Computed values

Cu3Au-type NbIr3, silver replacing niobium, 25% Ag | LDA | electronic DOS in a window of about ±0.4 eV centered on the Fermi energy 0.700 states/eV per atom
Ti3Co5B2 (#127), neutral carbon interstitial, 40-atom cell | HSE06 | electronic DOS in a window of about ±0.4 eV centered on the Fermi energy 0.266 states/eV per atom
Sc4HfRu (#123), yttrium replacing scandium (13-fold site), 1 in 16 | PBEsol | electronic DOS in a window of about ±0.4 eV centered on the Fermi energy 1.087 states/eV per atom
MgPtTe (#216), selenium replacing tellurium, 1 in 8 | AM05 | electronic DOS in a window of about ±0.4 eV centered on the Fermi energy 0.192 states/eV per atom
Ag2SbF8 (#12) | PBEsol | electronic DOS in a window of about ±0.4 eV centered on the Fermi energy 0.241 states/eV per atom
TiSn2S6 (#162), antimony replacing tin, 25% Sb | r2SCAN+rVV10 | electronic DOS in a window of about ±0.4 eV centered on the Fermi energy 0.185 states/eV per atom
Mg11PbNb4Ir16 (#139) | r2SCAN | electronic DOS in a window of about ±0.4 eV centered on the Fermi energy 0.179 states/eV per atom
Sr2Ni4Ga3Sn (#21), zinc replacing nickel (site 2 of 3), 1 in 12 | MS-B86bl | electronic DOS in a window of about ±0.4 eV centered on the Fermi energy 0.583 states/eV per atom
Sc3Cu6Ga5 (#12), neutral gallium monovacancy (5-fold site), 28-atom cell | r2SCAN | electronic DOS in a window of about ±0.4 eV centered on the Fermi energy 0.480 states/eV per atom
Pd10SeS (#2) | MS-B86bl | electronic DOS in a window of about ±0.4 eV centered on the Fermi energy 0.766 states/eV per atom
MgScNi (#123), neutral oxygen interstitial, 24-atom cell | HSE06 | electronic DOS in a window of about ±0.4 eV centered on the Fermi energy 0.416 states/eV per atom
Ta2CN (#187) | HSE06 | electronic DOS in a window of about ±0.4 eV centered on the Fermi energy 0.414 states/eV per atom
Zr3AlC2 MAX phase, magnesium replacing zirconium (6-fold site), 1 in 24 | r2SCAN+SOC | electronic DOS in a window of about ±0.4 eV centered on the Fermi energy 0.272 states/eV per atom
Pt8Ag (#139), neutral platinum monovacancy (next to 10 Pt), 27-atom cell | r2SCAN | electronic DOS in a window of about ±0.4 eV centered on the Fermi energy 1.129 states/eV per atom
Cu2Zn3 (#43) | r2SCAN | electronic DOS in a window of about ±0.4 eV centered on the Fermi energy 0.196 states/eV per atom
TaSn2PtSe8 (Pm), neutral Se vacancy (site 6 of 8), 36-atom cell | HSE06+D3(BJ) | electronic DOS in a window of about ±0.4 eV centered on the Fermi energy 0.161 states/eV per atom
Ru5Rh7 (#10) | HISS | electronic DOS in a window of about ±0.4 eV centered on the Fermi energy 0.708 states/eV per atom
MoAs2 (molybdenum diarsenide) (#36) | r2SCAN | electronic DOS in a window of about ±0.4 eV centered on the Fermi energy 0.230 states/eV per atom
V2W (#139) | r2SCAN+rVV10 | electronic DOS in a window of about ±0.4 eV centered on the Fermi energy 1.163 states/eV per atom
Ta5W5Mo2 (#12), neutral tantalum monovacancy (next to 2 Mo, 6 Ta and 6 W), 36-atom cell | HSE06 | electronic DOS in a window of about ±0.4 eV centered on the Fermi energy 0.525 states/eV per atom
NiSi2 (Fm-3m) | r2SCAN+rVV10 | electronic DOS in a window of about ±0.4 eV centered on the Fermi energy 0.278 states/eV per atom
WInOBr4 (#2) | rev-vdW-DF2 (remark: doubtful: it relaxed to a cell whose proportions differ from the given one's by over 8%) | electronic DOS in a window of about ±0.4 eV centered on the Fermi energy 0.560 states/eV per atom
Mg10LaPd2 (Fmmm) | PBEsol | electronic DOS in a window of about ±0.4 eV centered on the Fermi energy 0.529 states/eV per atom
Mn3Fe3Ni (#160) | r2SCAN (remark: doubtful: the cell may not be fully relaxed) | electronic DOS in a window of about ±0.4 eV centered on the Fermi energy 0.974 states/eV per atom | degree of spin polarisation around EF -11.43 % | maximum site-projected spin moment 3.542 μ_B